First-principles data

GdCu2O4 in C2/c by r2SCAN meta-GGA => gadolinium phonon band centre 135 1/cm, copper phonon band centre 250 1/cm, oxygen phonon band centre 437 1/cm
La6NbO12 in R-3 by r2SCAN meta-GGA => centroid of the phonon DOS 259 1/cm, first-moment Debye temperature 496 K, largest gap in the phonon spectrum 150 1/cm, E_ZPE 48.1 meV atom⁻¹, constant-volume specific heat capacity at 298 K 0.364 J g⁻¹ K⁻¹
Ag2AlBSe4 in I-4 by r2SCAN meta-GGA => silver phonon band centre 73 1/cm, aluminum phonon band centre 307 1/cm, boron phonon band centre 517 1/cm, selenium phonon band centre 162 1/cm
BaW2O6 in C2/m by r2SCAN+U => barium phonon band centre 88 1/cm, tungsten phonon band centre 175 1/cm, oxygen phonon band centre 449 1/cm
BaPt(AsO4)2 in C2/m by r2SCAN meta-GGA => barium phonon band centre 84 1/cm, platinum phonon band centre 202 1/cm, arsenic phonon band centre 325 1/cm, oxygen phonon band centre 472 1/cm
Ba3SeS2 in P-3m1 by r2SCAN+rVV10 => barium phonon band centre 89 1/cm, selenium phonon band centre 113 1/cm, sulfur phonon band centre 174 1/cm
Sr2MgSbAs in Cmc21 by r2SCAN+rVV10 => strontium phonon band centre 109 1/cm, magnesium phonon band centre 222 1/cm, antimony phonon band centre 105 1/cm, arsenic phonon band centre 133 1/cm
K3Cu2O4 in Cmcm by r2SCAN meta-GGA => potassium phonon band centre 140 1/cm, copper phonon band centre 245 1/cm, oxygen phonon band centre 387 1/cm
Ca3GeO in Pnma by r2SCAN meta-GGA => calcium phonon band centre 184 1/cm, germanium phonon band centre 120 1/cm, oxygen phonon band centre 350 1/cm
ErSCl in Pmmn by r2SCAN+rVV10 => erbium phonon band centre 107 1/cm, sulfur phonon band centre 249 1/cm, chlorine phonon band centre 169 1/cm
CoC2O4·2H2O in C2/c by r2SCAN+U+rVV10 => cobalt phonon band centre 207 1/cm, hydrogen phonon band centre 1705 1/cm, carbon phonon band centre 965 1/cm, oxygen phonon band centre 488 1/cm
Ti5Si4 in Pnma by r2SCAN meta-GGA => titanium phonon band centre 244 1/cm, silicon phonon band centre 325 1/cm
Cu2InF6 in Pnnm by r2SCAN meta-GGA => centroid of the phonon DOS 230 1/cm, first-moment Debye temperature 441 K, largest gap in the phonon spectrum 38 1/cm, E_ZPE 42.7 meV atom⁻¹, constant-volume specific heat capacity at 298 K 0.557 J g⁻¹ K⁻¹
TiPd4Al5 in P4/mmm by r2SCAN meta-GGA => titanium phonon band centre 214 1/cm, palladium phonon band centre 111 1/cm, aluminum phonon band centre 262 1/cm
CdAlSbS in R3m by r2SCAN+rVV10 => cadmium phonon band centre 92 1/cm, aluminum phonon band centre 301 1/cm, antimony phonon band centre 125 1/cm, sulfur phonon band centre 238 1/cm
HfCuGe2 in P4/nmm by r2SCAN meta-GGA => hafnium phonon band centre 119 1/cm, copper phonon band centre 158 1/cm, germanium phonon band centre 172 1/cm